trigonal RbCdYF6 (No. 149) | PBEsol | G_VRH 10.06 GPa | isotropic Young's modulus in the Voigt–Reuss–Hill (VRH) scheme 26.58 GPa | elastic constant C11 56.14 GPa | elastic constant C12 34.29 GPa | elastic constant C13 16.29 GPa
rhombohedral Ge4SSeTe2 (No. 166) | PET-MAD-S 1.6 (machine-learned potential) | G_VRH 36.70 GPa | isotropic Young's modulus in the Voigt–Reuss–Hill (VRH) scheme 90.29 GPa | elastic constant C11 102.6 GPa | elastic constant C12 29.33 GPa | elastic constant C13 38.55 GPa | elastic constant C33 84.35 GPa
SrMg4O5 (C2/m) | MACE-MPA-0 (machine-learned potential) | G_VRH 66.85 GPa | isotropic Young's modulus in the Voigt–Reuss–Hill (VRH) scheme 159.7 GPa | max. Γ phonon freq. (computed cell) 584.6 1/cm | VRH Poisson's ratio 0.194 | speed of sound (longitudinal, polycrystalline) 6.813 km/s | transverse wave speed cT in a polycrystalline solid 4.196 km/s
tetragonal EuAgSF (No. 129) | SevenNet-0 (machine-learned potential) | G_VRH 21.44 GPa | isotropic Young's modulus in the Voigt–Reuss–Hill (VRH) scheme 57.84 GPa | elastic constant C11 105.8 GPa | elastic constant C12 48.90 GPa | elastic constant C13 47.27 GPa | elastic constant C33 81.26 GPa
SrMgPdGe2 (I-4m2) | PET-OMat-S (machine-learned potential) | G_VRH 36.30 GPa | isotropic Young's modulus in the Voigt–Reuss–Hill (VRH) scheme 90.96 GPa | elastic constant C11 95.74 GPa | elastic constant C12 34.64 GPa | elastic constant C13 44.54 GPa | elastic constant C33 119.3 GPa
tetragonal Rb2CrBr4 (No. 139) | PET-OMat-S (machine-learned potential) | G_VRH 7.02 GPa | isotropic Young's modulus in the Voigt–Reuss–Hill (VRH) scheme 18.39 GPa | elastic constant C11 30.29 GPa | elastic constant C12 9.02 GPa | elastic constant C13 9.11 GPa | elastic constant C33 29.63 GPa
tetragonal Cs2AgCl (No. 123) | SevenNet-l3i5 (machine-learned potential) | G_VRH 5.93 GPa | isotropic Young's modulus in the Voigt–Reuss–Hill (VRH) scheme 14.85 GPa | elastic constant C11 24.92 GPa | elastic constant C12 2.33 GPa | elastic constant C13 2.40 GPa | elastic constant C33 26.15 GPa
tetragonal HfZrAu2 (No. 99) | PET-OMAD-S (machine-learned potential) | G_VRH 60.90 GPa | isotropic Young's modulus in the Voigt–Reuss–Hill (VRH) scheme 159.2 GPa | elastic constant C11 183.1 GPa | elastic constant C12 127.1 GPa | elastic constant C13 102.9 GPa | elastic constant C33 203.4 GPa
monoclinic Hf3FeCo2Pt6 (No. 12) | MACE-MPA-0 (machine-learned potential) | G_VRH 115.2 GPa | isotropic Young's modulus in the Voigt–Reuss–Hill (VRH) scheme 298.0 GPa | max. Γ phonon freq. (computed cell) 206.0 1/cm | mixing energy relative to HfCoPt2 and HfFePt2 in the P4/mmm structure 2.548 meV per atom | VRH Poisson's ratio 0.293 | speed of sound (longitudinal, polycrystalline) 4.810 km/s
tetragonal CaMgPt2Al (No. 119) | SevenNet-0 (machine-learned potential) | G_VRH 22.33 GPa | isotropic Young's modulus in the Voigt–Reuss–Hill (VRH) scheme 62.35 GPa | elastic constant C11 106.7 GPa | elastic constant C12 82.87 GPa | elastic constant C13 96.55 GPa | elastic constant C33 185.5 GPa
trigonal CsTlZrF6 (No. 149) | PBEsol | G_VRH 5.35 GPa | isotropic Young's modulus in the Voigt–Reuss–Hill (VRH) scheme 14.40 GPa | elastic constant C11 33.46 GPa | elastic constant C12 24.83 GPa | elastic constant C13 10.08 GPa
tetragonal Ga3Al2N2As3 (No. 119) | PBEsol | G_VRH 49.20 GPa | isotropic Young's modulus in the Voigt–Reuss–Hill (VRH) scheme 126.6 GPa | elastic constant C11 168.7 GPa | elastic constant C12 60.60 GPa | elastic constant C13 76.73 GPa | elastic constant C33 128.8 GPa